{"compound": "O vacancy with 2 H atoms added near the interface between Si4O5N2 and Si(001)", "system": "Si side of interface 2, d = 0.6 Å", "method": "TASK", "remark": "one site in one model; a metastable level in HSE06; the same calculation in HSE06 missed its lab check", "transition level above valence band of Si (+2/+1) [eV]": 0.29}
{"compound": "Si vacancy near the interface of a Hf0.5Zr0.5O2/SiO2 stack on Si(001)", "system": "7.2 Å into the silicon beneath its SiO2-covered top (001) surface (interface 1), position bonded to 4 Si", "method": "TASK", "remark": "one site in one model; a nearby site is lower; a lower state of another sort isn't counted; the defect moves or rebonds away from this site; the same calculation in HSE06 missed its lab check", "transition level above valence band of Si (0/-1) [eV]": 0.39}
{"compound": "interstitial H near the Si3N4/Si(001) interface", "system": "0.4 Å inside a-Si3N4 from interface 1, coordinated by 1 N (q = +1) or 1 Si (q = -1)", "method": "DFT-HSE06", "remark": "one site in one model; a metastable level; its rebonding leaves an atom further out short of a bond; this method missed its lab check", "transition level above valence band of Si (0/-1) [eV]": 0.34, "transition level below conduction band of Si (0/-1) [eV]": 0.79, "transition level above valence band of amorphous Si3N4 (0/-1) [eV]": 1.84, "transition level below conduction band of amorphous Si3N4 (0/-1) [eV]": 2.61}
{"compound": "O vacancy with added N near the interface of SiO2 on the (001) surface of Si (model 2)", "system": "Si side of interface 1, d = 0.8 Å", "method": "DFT-HSE06", "remark": "one site in one model; includes a wider rearrangement of the stack; its depth differs with its charge; this method missed its lab check", "transition level above valence band of Si (+1/0) [eV]": 0.56}